| crystal | space group | functional | result |
|---|---|---|---|
| barium calcium magnesium phosphide BaCaMgP2 | Cmc21, orthorhombic | r2SCAN meta-GGA | electronic permittivity by r2SCAN 7.41 |
| Ge2TeSe(11-20) | R3m, rhombohedral | r2SCAN+rVV10 | surface energy 0.5 J/m2 |
| CsAsS6 | Pmn21, orthorhombic | r2SCAN+rVV10, with faces that a learned potential relaxed and DFT didn't | formation energy of a 5 nm particle, from slabs that a learned potential relaxed and DFT didn't -0.349 eV per atom |
| Mg7Pt8Tl intermetallic | P4/mmm, tetragonal | r2SCAN meta-GGA | magnetic moment 0.0 μB/atom |